Compound  Case  Functional  Remark  Initial-state Ga 2p binding-energy shift from the perfect crystal (mean over 3 atoms 3.1 Å from the defect's centre) [eV]  Initial-state Ga 2p binding-energy shift from the perfect crystal (mean over 2 atoms 4.2 Å from the defect's centre) [eV]
gallium(III) arsenide  sulfur–zinc defect pair ($\mathrm{S_{As}}$–$\mathrm{Zn_{Ga}}$), in the q = 0 charge state  DFT (r2SCAN)  such values missed their lab check, which had only other elements; one k-point can split like atoms by about 0.3 eV  0.46  -0.10